Calculated properties

Q: What does r2SCAN+rVV10 give for Ge_Ga substitutional defect at the 180° DW on (10-10) in wz-GaN (inversion domain boundary of zigzag IDB* type, charge state +1, wall area per defect 99 Å², wall advancing as a flat plane) (remark: not checked against measurements; uncorrected for its images' field, which can attract the wall)?
A: The energy barrier for the domain wall to step through the defect in the easier direction is 3.562 eV, the Ea for the wall step through the defect, harder direction is 3.704 eV, the overall migration barrier of the domain wall past the defect in the easier direction is 3.598 eV and the maximum cumulative energy rise as the domain wall passes the defect, harder direction is 3.704 eV.

Q: What does transition-state theory on rev-vdW-DF2//r2SCAN+rVV10 (no better than guessing on published processes) give for the initial uptake of MoO2Br2 after the inhibitor bis(dimethylamino)dimethylsilane (100 Pa; a layer with a one-molecule gap in each cell wherever it stays) on bare Mo(110) vs. a-SiO₂ (4.1 OH/nm²) (P_prec = 10 Pa) (remark: this method missed its lab check on sticking probabilities; first steps on ideal surfaces, not a film's selectivity; one patch of a glass that a learned potential made; the slab has a lower form; this approach missed its lab check on selectivity; uptake on Mo(110) is rough)?
A: The log10 of the relative uptake rate on Mo(110) versus SiO₂ at 250 °C is 6.5.

Task: estimate the harmonic transition-state theory on optB88-vdW//rev-vdW-DF2 result for the loss of one H atom from adsorbed CH₃C(CH)CC(CH)CH₃ to the Ru(10-11) surface, leaving CH₃C(C)CC(CH)CH₃* and H* (remark: the same calculation in rev-vdW-DF2 missed its lab check on barriers).
Answer: log10 of the forward rate constant in s⁻¹ at 200 °C 7.7, log10 of the forward rate constant in s⁻¹ at 300 °C 8.8, log10 of the forward rate constant in s⁻¹ at 400 °C 9.5 and log10 kb (s⁻¹ per site, unit coverages) at 300 °C 5.5

Q: What does ωB97M-V//ωB97X-D3(BJ) give for the silyl-transfer reaction SiHCl₃ + Si₂H₆ → SiH₃SiCl₃ + SiH₄ in the gas phase?
A: The quantum tunnelling correction factor at 100 °C from the Eckart model for the highest transition state is 1, the quantum tunnelling correction factor at 200 °C from the Eckart model for the highest transition state is 1, the quantum tunnelling correction factor at 300 °C from the Eckart model for the highest transition state is 1 and the quantum tunnelling correction factor at 400 °C from the Eckart model for the highest transition state is 1.